Computed values

## anatase TiO2, (001) film at -1% biaxial strain, space group I41/amd, the ideal anatase cell's axes a ≤ b
r2SCAN+rVV10 results
remark: this method missed its lab check; r2SCAN+rVV10 missed a lab check of how strain shifts anatase's soft mode
soft-mode wavenumber along a: 257 cm-1
ω_soft (E ∥ b): 257 cm-1
soft-mode frequency along the c axis: 335 cm-1
Δε_soft/ε_ion along a: 0.73
proportion of the ionic dielectric response along b arising from the soft phonon: 0.73
relative contribution of the soft mode to the lattice dielectric constant along c: 1

## perovskite compound SrZrO3, pseudomorphic (001) layer, equibiaxial strain -1%, crystal symmetry P21/m, pseudocubic axis convention a ≤ b
LDA results
remark: the same calculation in r2SCAN+rVV10 missed its lab check; r2SCAN+rVV10 missed a lab check of how strain shifts anatase's soft mode
soft-mode wavenumber along a: 158 cm-1
ω_soft (E ∥ b): 124 cm-1
soft-mode frequency along the c axis: 158 cm-1
Δε_soft/ε_ion along a: 0.16
proportion of the ionic dielectric response along b arising from the soft phonon: 0.31
relative contribution of the soft mode to the lattice dielectric constant along c: 0.13

## perovskite compound KTaO3, (001) film at 0% biaxial strain, space group Pm-3m, pseudocubic axes a ≤ b
LDA results
remark: the same calculation in r2SCAN+rVV10 missed its lab check; r2SCAN+rVV10 missed a lab check of how strain shifts anatase's soft mode; the soft mode is very sensitive to the pseudopotentials
soft-mode wavenumber along a: 102 cm-1
ω_soft (E ∥ b): 102 cm-1
soft-mode frequency along the c axis: 104 cm-1
Δε_soft/ε_ion along a: 0.94
proportion of the ionic dielectric response along b arising from the soft phonon: 0.94
relative contribution of the soft mode to the lattice dielectric constant along c: 0.94

## perovskite-phase SrTiO3 with 1 aluminum and 1 niobium co-substituted for titanium in every 8 formula units, most stable configuration found, stress-free, Pm symmetry, pseudocubic setting (a ≤ b ≤ c)
r2SCAN+rVV10 results
remark: this method missed its lab check; the cell is polar, so this may be a frozen ferroelectric's response; omits the quantum motion that keeps real SrTiO3 non-polar
soft-mode wavenumber along a: 106 cm-1
ω_soft (E ∥ b): 105 cm-1
soft-mode frequency along the c axis: 79 cm-1
Δε_soft/ε_ion along a: 0.19
proportion of the ionic dielectric response along b arising from the soft phonon: 0.23
relative contribution of the soft mode to the lattice dielectric constant along c: 0.93

## perovskite compound BiScO3, space group R3c, zero stress, pseudocubic axes with a ≤ b ≤ c
LDA results
remark: the same calculation in r2SCAN+rVV10 missed its lab check; the cell is polar, so this may be a frozen ferroelectric's response
soft-mode wavenumber along a: 85 cm-1
ω_soft (E ∥ b): 85 cm-1
soft-mode frequency along the c axis: 85 cm-1
Δε_soft/ε_ion along a: 0.25
proportion of the ionic dielectric response along b arising from the soft phonon: 0.19
relative contribution of the soft mode to the lattice dielectric constant along c: 0.19

## rutile TiO2 with 2 Ti replaced by Ga and 2 O by Cl in a supercell of 8 formula units, lowest in energy of the arrangements tried, relaxed to σij = 0, Cm space group, indexed on the ideal rutile cell with a ≤ b
PBEsol results
remark: the same calculation in r2SCAN+rVV10 missed its lab check; the cell is polar, so this may be a frozen ferroelectric's response; undoped rutile TiO2 comes out much too soft
soft-mode wavenumber along a: 79 cm-1
ω_soft (E ∥ b): 79 cm-1
soft-mode frequency along the c axis: 233 cm-1
Δε_soft/ε_ion along a: 0.19
proportion of the ionic dielectric response along b arising from the soft phonon: 0.19
relative contribution of the soft mode to the lattice dielectric constant along c: 0.21

## oxygen-deficient Al-doped rutile TiO2 (2 Ti-site Al and 1 O vacancy in 8 f.u.), most stable structure found, monoclinic Cm, (110) film epitaxially constrained to IrO2, axes referred to ideal rutile with a ≤ b
LDA results
remark: the same calculation in r2SCAN+rVV10 missed its lab check; the cell is polar, so this may be a frozen ferroelectric's response; r2SCAN+rVV10 missed a lab check of how strain shifts anatase's soft mode; undoped rutile TiO2 comes out much too soft
soft-mode wavenumber along a: 49 cm-1
ω_soft (E ∥ b): 49 cm-1
soft-mode frequency along the c axis: 181 cm-1
Δε_soft/ε_ion along a: 0.11
proportion of the ionic dielectric response along b arising from the soft phonon: 0.11
relative contribution of the soft mode to the lattice dielectric constant along c: 0.40

## defective SrTiO3 in the perovskite structure with 1 O vacancy and 2 Ti-site In per 4 f.u., lowest-energy configuration found, zero stress, space group Cm, pseudocubic axes with a ≤ b ≤ c
PBEsol results
remark: the same calculation in r2SCAN+rVV10 missed its lab check; omits the quantum motion that keeps real SrTiO3 non-polar
soft-mode wavenumber along a: 40 cm-1
ω_soft (E ∥ b): 57 cm-1
soft-mode frequency along the c axis: 172 cm-1
Δε_soft/ε_ion along a: 0.53
proportion of the ionic dielectric response along b arising from the soft phonon: 0.28
relative contribution of the soft mode to the lattice dielectric constant along c: 0.17

## La/Ga co-doped SrTiO3 perovskite (1 La replacing Sr and 1 Ga replacing Ti per 8 f.u.), single stress-free SQS cell, P1, axes apc ≤ bpc ≤ cpc
LDA results
remark: the same calculation in r2SCAN+rVV10 missed its lab check; functionals disagree on how polar it is; the cell is polar, so this may be a frozen ferroelectric's response; omits the quantum motion that keeps real SrTiO3 non-polar
soft-mode wavenumber along a: 89 cm-1
ω_soft (E ∥ b): 78 cm-1
soft-mode frequency along the c axis: 78 cm-1
Δε_soft/ε_ion along a: 0.12
proportion of the ionic dielectric response along b arising from the soft phonon: 0.73
relative contribution of the soft mode to the lattice dielectric constant along c: 0.20

## anatase TiO2 co-doped with 1 Mg and 2 Ta on Ti sites per 16 formula units, most stable ordering identified (P-4m2), optimized at zero stress, undistorted anatase axes labeled so that a ≤ b
LDA results
remark: the same calculation in r2SCAN+rVV10 missed its lab check
soft-mode wavenumber along a: 250 cm-1
ω_soft (E ∥ b): 250 cm-1
soft-mode frequency along the c axis: 329 cm-1
Δε_soft/ε_ion along a: 0.45
proportion of the ionic dielectric response along b arising from the soft phonon: 0.45
relative contribution of the soft mode to the lattice dielectric constant along c: 0.40

## anatase-type TiO2 containing 1 interstitial H and 1 Ti-site La for every 8 formula units, lowest in energy of the arrangements tried, cell shape and volume relaxed, space group P1, parent anatase cell axes with a ≤ b
LDA results
remark: the same calculation in r2SCAN+rVV10 missed its lab check; the cell is polar, so this may be a frozen ferroelectric's response
soft-mode wavenumber along a: 130 cm-1
ω_soft (E ∥ b): 262 cm-1
soft-mode frequency along the c axis: 256 cm-1
Δε_soft/ε_ion along a: 0.20
proportion of the ionic dielectric response along b arising from the soft phonon: 0.18
relative contribution of the soft mode to the lattice dielectric constant along c: 0.17

## Al-doped rutile TiO2 with 4 Al replacing Ti and 2 O vacancies per 8 formula units, most stable configuration found, cell and ions fully relaxed, P1 symmetry, ideal rutile axes (a ≤ b)
LDA results
remark: the same calculation in r2SCAN+rVV10 missed its lab check; the rutile cell is probably only metastable; undoped rutile TiO2 comes out much too soft
soft-mode wavenumber along a: 130 cm-1
ω_soft (E ∥ b): 115 cm-1
soft-mode frequency along the c axis: 394 cm-1
Δε_soft/ε_ion along a: 0.20
proportion of the ionic dielectric response along b arising from the soft phonon: 0.28
relative contribution of the soft mode to the lattice dielectric constant along c: 0.17

## Al-doped anatase TiO2 with 2 Al substituting for Ti and 1 oxygen vacancy per 8 formula units, lowest arrangement found, (101) film at 0% biaxial strain, space group P-1, the ideal anatase cell's axes
r2SCAN+rVV10 results
remark: this method missed its lab check; the anatase cell is partly reconstructed; for one orientation of the dopants; r2SCAN+rVV10 missed a lab check of how strain shifts anatase's soft mode
soft-mode wavenumber along a: 368 cm-1
ω_soft (E ∥ b): 87 cm-1
soft-mode frequency along the c axis: 87 cm-1
Δε_soft/ε_ion along a: 0.15
proportion of the ionic dielectric response along b arising from the soft phonon: 0.15
relative contribution of the soft mode to the lattice dielectric constant along c: 0.13

## perovskite-phase SrTiO3 with Ca occupying 1 of the Sr sites in 8 formula units, stress-free, space group P1, pseudocubic axes a ≤ b ≤ c
PBEsol results
remark: the same calculation in r2SCAN+rVV10 missed its lab check; functionals disagree on whether it's polar; the cell is polar, so this may be a frozen ferroelectric's response; omits the quantum motion that keeps real SrTiO3 non-polar
soft-mode wavenumber along a: 60 cm-1
ω_soft (E ∥ b): 60 cm-1
soft-mode frequency along the c axis: 38 cm-1
Δε_soft/ε_ion along a: 0.11
proportion of the ionic dielectric response along b arising from the soft phonon: 0.16
relative contribution of the soft mode to the lattice dielectric constant along c: 0.33

## anatase TiO2 co-doped with 1 Mg and 2 Ta on Ti sites per 8 formula units, stress-free Cm phase, most stable arrangement tested, ideal anatase frame with a ≤ b
PBEsol results
remark: the same calculation in r2SCAN+rVV10 missed its lab check; the cell is polar, so this may be a frozen ferroelectric's response
soft-mode wavenumber along a: 50 cm-1
ω_soft (E ∥ b): 44 cm-1
soft-mode frequency along the c axis: 307 cm-1
Δε_soft/ε_ion along a: 0.32
proportion of the ionic dielectric response along b arising from the soft phonon: 0.32
relative contribution of the soft mode to the lattice dielectric constant along c: 0.15

## rutile (110) TiO2/SnO2 SL, 3 and 1 cation planes in turn, stress-free, space group P1, the ideal rutile cell's axes a ≤ b
r2SCAN+rVV10 results
remark: this method missed its lab check; the rutile cell can't hold a distortion that may lower it; the cell is polar, so this may be a frozen ferroelectric's response; undoped rutile TiO2 comes out much too soft
soft-mode wavenumber along a: 194 cm-1
ω_soft (E ∥ b): 208 cm-1
soft-mode frequency along the c axis: 36 cm-1
Δε_soft/ε_ion along a: 0.23
proportion of the ionic dielectric response along b arising from the soft phonon: 0.41
relative contribution of the soft mode to the lattice dielectric constant along c: 0.41

## coherent, periodic (110) multilayer of perovskite-phase SrTiO3 and BaZrO3, 3 and 1 cation planes in turn, stress-free, space group Pmc21, pseudocubic axes a ≤ b
PBEsol results
remark: the same calculation in r2SCAN+rVV10 missed its lab check; the cell is polar, so this may be a frozen ferroelectric's response; its symmetry isn't settled; omits the quantum motion that keeps real SrTiO3 non-polar
soft-mode wavenumber along a: 32 cm-1
ω_soft (E ∥ b): 32 cm-1
soft-mode frequency along the c axis: 141 cm-1
Δε_soft/ε_ion along a: 0.45
proportion of the ionic dielectric response along b arising from the soft phonon: 0.45
relative contribution of the soft mode to the lattice dielectric constant along c: 0.33

## coherent, periodic (111) multilayer of perovskite-phase SrTiO3 and BaTiO3, space group R3m, 1 then 3 cation planes repeated, stress-free, pseudocubic axes c ≥ b ≥ a
PBEsol results
remark: the same calculation in r2SCAN+rVV10 missed its lab check; the cell is polar, so this may be a frozen ferroelectric's response; omits the quantum motion that keeps real SrTiO3 non-polar
soft-mode wavenumber along a: 154 cm-1
ω_soft (E ∥ b): 154 cm-1
soft-mode frequency along the c axis: 154 cm-1
Δε_soft/ε_ion along a: 0.22
proportion of the ionic dielectric response along b arising from the soft phonon: 0.22
relative contribution of the soft mode to the lattice dielectric constant along c: 0.29

## Nd-doped anatase TiO2 with 2 Nd substituting for Ti and 1 oxygen vacancy per 16 formula units, lowest in energy of the arrangements tried, cell shape and volume relaxed, space group P1, parent anatase cell axes with a ≤ b
LDA results
remark: the same calculation in r2SCAN+rVV10 missed its lab check; the cell is polar, so this may be a frozen ferroelectric's response
soft-mode wavenumber along a: 263 cm-1
ω_soft (E ∥ b): 33 cm-1
soft-mode frequency along the c axis: 349 cm-1
Δε_soft/ε_ion along a: 0.16
proportion of the ionic dielectric response along b arising from the soft phonon: 0.58
relative contribution of the soft mode to the lattice dielectric constant along c: 0.07

## barium- and fluorine-doped TiO2 anatase (1 Ba in place of titanium and 2 F in place of oxygen in 16 formula units), most stable ordering identified (P-4m2), optimized at zero stress, undistorted anatase axes labeled so that a ≤ b
r2SCAN+rVV10 results
remark: this method missed its lab check
soft-mode wavenumber along a: 242 cm-1
ω_soft (E ∥ b): 242 cm-1
soft-mode frequency along the c axis: 290 cm-1
Δε_soft/ε_ion along a: 0.21
proportion of the ionic dielectric response along b arising from the soft phonon: 0.21
relative contribution of the soft mode to the lattice dielectric constant along c: 0.10

## (100) TiO2/HfO2 SL (anatase), 1 and 1 cation planes in turn, stress-free, space group P21/m, the ideal anatase cell's axes
LDA results
remark: the same calculation in r2SCAN+rVV10 missed its lab check
soft-mode wavenumber along a: 148 cm-1
ω_soft (E ∥ b): 44 cm-1
soft-mode frequency along the c axis: 391 cm-1
Δε_soft/ε_ion along a: 0.20
proportion of the ionic dielectric response along b arising from the soft phonon: 0.26
relative contribution of the soft mode to the lattice dielectric constant along c: 0.70

## perovskite compound GdScO3, orthorhombic Pnma, fully relaxed, pseudocubic setting with a ≤ b ≤ c
LDA results
remark: the same calculation in r2SCAN+rVV10 missed its lab check
soft-mode wavenumber along a: 137 cm-1
ω_soft (E ∥ b): 174 cm-1
soft-mode frequency along the c axis: 174 cm-1
Δε_soft/ε_ion along a: 0.60
proportion of the ionic dielectric response along b arising from the soft phonon: 0.28
relative contribution of the soft mode to the lattice dielectric constant along c: 0.28

## perovskite compound BaZrO3, pseudomorphic (001) layer, equibiaxial strain 0%, crystal symmetry C2/m, pseudocubic axis convention a ≤ b
PBEsol results
remark: the same calculation in r2SCAN+rVV10 missed its lab check; its symmetry isn't settled; r2SCAN+rVV10 missed a lab check of how strain shifts anatase's soft mode
soft-mode wavenumber along a: 101 cm-1
ω_soft (E ∥ b): 102 cm-1
soft-mode frequency along the c axis: 101 cm-1
Δε_soft/ε_ion along a: 0.51
proportion of the ionic dielectric response along b arising from the soft phonon: 0.59
relative contribution of the soft mode to the lattice dielectric constant along c: 0.11

## perovskite CaTiO3 with 1 Al for Ti and 1 Nb for Ti in 8 formula units, lowest arrangement found, stress-free, space group P-1, pseudocubic axes a ≤ b ≤ c
r2SCAN+rVV10 results
remark: this method missed its lab check
soft-mode wavenumber along a: 71 cm-1
ω_soft (E ∥ b): 71 cm-1
soft-mode frequency along the c axis: 71 cm-1
Δε_soft/ε_ion along a: 0.35
proportion of the ionic dielectric response along b arising from the soft phonon: 0.27
relative contribution of the soft mode to the lattice dielectric constant along c: 0.52